Simulation summary

The neutral Ta_Mo defect in TaNb₆MoC₄ (P3m1) (48-atom host supercell, chemical potentials taken from the elemental phases) was studied in PET-MAD-S 1.6 (machine-learned potential), where its formation energy equals -0.91 eV.

Mg₃BeGe₄P₈ (C2) was studied in mBJ, where its CBM effective mass equals 0.34 m_0.